formula; symmetry; system; method; DOS near EF (about ±0.4 eV) [states/eV per atom]
Mo3Ru; Pm-3n; neutral Ru vacancy, 32-atom cell; DFT-PBEsol; 1.046
Ta4Ga2N; Pbam, #55; neutral N vacancy, cell size N_atoms = 28; DFT-HSE06; 0.362